When a self-supporting film (orientation (111), thickness 3.01 nm) of ruthenium aluminide in Pm$\bar{3}$m (35-layer slab, Al-terminated on both sides) is calculated with PBEsol on rescaled r²SCAN geometries, the density of states at the Fermi level is 0.840 states/(eV atom).
When a free-standing 1.17 nm thick (010) film of NiSi in Pnma (7 atomic layers, with 3.5 N atoms/nm² adsorbed in an ordered layer on the top face) is calculated with r2SCAN, the density of states at the Fermi level (per atom of the conductor) is 0.261 states/(eV atom).
We ran PBEsol on rescaled r²SCAN geometries on a free-standing 0.45 nm diameter [111] nanowire of RhSi in P213 (10 atoms per repeat, as Rh5Si5) (remark: partly reconstructed from the ideal cut) and found that its density of states at the Fermi level is 0.514 states/(eV atom).